Simulation summary

With LDA, we obtain for MgCuO₂ (I4mm, tetragonal) a lowest optical phonon at the zone centre (negative if imaginary) of 121.3 cm⁻¹.
Calculations on TiPd₃SiGe (P-6m2, hexagonal) with r2SCAN yield a density of states within about 0.2 eV of the Fermi level of 0.571 states/eV per atom.
With LDA, we obtain for Pt4PdNi5 (P4/mmm) (remark: without LO-TO splitting) a top optical phonon of 261 cm⁻¹.
Calculations on ordered Cd₀.₆Zn₀.₄Te (I-4m2, tetragonal) with Stillinger-Weber (force field) yield an elastic constant C44 of 21.56 GPa, a Poisson's ratio (Hill average) of 0.314, a longitudinal speed of sound in a polycrystal of 3.547 km/s, a transverse speed of sound in a polycrystal of 1.848 km/s and an elastic Debye temperature of 194.7 K.
Calculations on Sr₂Ga₂Bi (Cmmm, orthorhombic) (ε_biax = +2% in the (001) plane) with r2SCAN+SOC yield a volume of 30.1 Å³ per atom.
With PBEsol, we obtain for SrAcFeO₄ (I4mm, tetragonal) (120° spiral magnetic order) a net moment of 0.00 μB per atom.
With LDA, we obtain for In₂SnF₄ (I4/mmm, tetragonal) an energy of formation of -2.02 eV per atom.
Calculations on Ni₂AuZn (I4/mmm, tetragonal) with PBEsol (remark: doubtful: the average over energy may be far from the value at the Fermi level itself, and can even change the other way) yield a density of states within about 0.2 eV of the Fermi level of 0.878 states/eV per atom.
With r2SCAN, we obtain for Zr₃TaSi₄C₈ (P1, triclinic) (remark: doubtful: it includes the strain energy of another functional's geometry) an energy of formation of -0.17 eV per atom.
With r2SCAN, we obtain for CoNb (Pm-3m, cubic) (at the lattice parameters of CoV) a mean distance to the nearest neighbour of 2.502 Å and a mean distance from the Nb site to its 8 nearest neighbours of 2.502 Å.
With r2SCAN, we obtain for Li2ReSe3 (R-3c) an energy of formation of -0.66 eV per atom.
With HISS, we obtain for Y₂ScZn₆Al₆ (Fmmm, orthorhombic) (uniaxially strained by +2.4% along [001], zero transverse strain) a density of states within about 0.4 eV of the Fermi level of 0.218 states/eV per atom, an energy relative to the unstrained cell of 5.433 meV/atom and a uniaxial stress, positive in tension of 3.795 GPa.